Computed values

La2ScN3 [Pnma] by r²SCAN => ΔEf -1.66 eV/atom
LiBa3RuIrO9 [P63mc], (11-20) surface by r²SCAN => surface energy per unit area 0.80 J/m2
LaHfNbO5 [P2/c] by r²SCAN => ΔEf -3.35 eV/atom
NiCoO2 [R-3m] by HSE06 => theoretical band gap 3.60 eV
LaTa2NbN6 [Cm] by r²SCAN => theoretical band gap 1.57 eV
Sr2Lu2O5 [Pbam] by r²SCAN => ΔEf -3.40 eV/atom
CaRu2Si [Pnma] by r²SCAN => crystallographic density Dx 6.81 g cm⁻³, E_coh 5.07 eV/atom, N(EF) 0.897 per eV per atom
CdTh5Se4 [I4/m] by r2SCAN+rVV10 => ΔE vs. competing phases 62 meV/atom
CsBiSe2 [C2/c] by HSE06 => theoretical smallest direct gap 2.37 eV
PdHf2O6 [Pca21] by r²SCAN => ΔEf -2.64 eV/atom
AlVSeS3 [P-1] by r2SCAN+rVV10 => total magnetic moment per atom 0.25 μ_B/atom
Ta3Ni2Ga [P2/m] by r²SCAN (remark: the magnetic order is undecided) => total magnetic moment per atom 0.03 μ_B/atom
Mn2Nb5O4 [I4/mmm], (100) surface, no spin by r²SCAN => work function 3.66 eV
Ti2Mo2C3 [C2/m], (101) surface by r²SCAN => work function 4.10 eV
Pt2In2Te5 [C2/m] by r2SCAN+rVV10 => ΔEf -0.42 eV/atom
TiNiGe [P63mc] by r²SCAN => crystallographic density Dx 6.84 g cm⁻³, ΔE vs. competing phases 42 meV/atom, E_coh 5.11 eV/atom; vs experiment: TiNiGe (NiTiSi type, Pnma): density = 7.11 g/cm³ (293 K, X-ray density, X-ray diffraction)